Simulation summary

| formula | symmetry | theory | remark | result |
|---|---|---|---|---|
| tetragonal ordered LiIn0.5Ga0.5Te2 | I-42m | DFT-PBEsol | - | hole conductivity effective mass (directional harmonic mean) 0.302 mₑ; isotropic shear modulus μ (Hill approximation) 11.40 GPa; Hill Young's modulus EH 30.30 GPa; elastic stiffness constant C11 43.03 GPa; elastic stiffness constant C12 29.63 GPa |
| rhombohedral Sr3La4O9 | R32 | DFT-r2SCAN | - | hole conductivity effective mass (directional harmonic mean) 2.496 mₑ |
| monoclinic AgBO2 (silver metaborate) | C2/m | DFT-r2SCAN | - | hole conductivity effective mass (directional harmonic mean) 1.972 mₑ |
| monoclinic Ba2HgSOBr2 | Cm | mBEEF | doubtful | hole conductivity effective mass (directional harmonic mean) 3.358 mₑ |
| trigonal MgBe5S2Te4 | P3m1 | DFT-PBEsol | - | hole conductivity effective mass (directional harmonic mean) 0.417 mₑ; isotropic shear modulus μ (Hill approximation) 29.74 GPa; Hill Young's modulus EH 76.72 GPa; elastic stiffness constant C11 107.4 GPa; elastic stiffness constant C12 36.95 GPa |
| rhombohedral LiAlS2 (lithium aluminum disulfide) | R-3m | DFT-r2SCAN | - | hole conductivity effective mass (directional harmonic mean) 0.688 mₑ |
| ZnAt2 | P-3m1 | r²SCAN+D3(BJ) | - | hole conductivity effective mass (directional harmonic mean) 0.470 mₑ |
| monoclinic RhClI2 | C2/m | r²SCAN+D3(BJ)-ATM | doubtful | hole conductivity effective mass (directional harmonic mean) 1.623 mₑ |
| tetragonal LiAgZnBr4 | I-4 | DFT-r2SCAN | doubtful | hole conductivity effective mass (directional harmonic mean) 1.126 mₑ |
| cubic CaHe2SnF6 | Fm-3m | DFT-r2SCAN | doubtful | hole conductivity effective mass (directional harmonic mean) 4.345 mₑ |
| trigonal Rb3HCl2 | P-3m1 | GAM | - | hole conductivity effective mass (directional harmonic mean) 6.367 mₑ; isotropic shear modulus μ (Hill approximation) 7.96 GPa; Hill Young's modulus EH 20.21 GPa; elastic stiffness constant C11 23.59 GPa; elastic stiffness constant C12 9.08 GPa |
| rhombohedral Sr2LaNbO6 | R-3 | DFT-PBEsol | doubtful | hole conductivity effective mass (directional harmonic mean) 3.134 mₑ |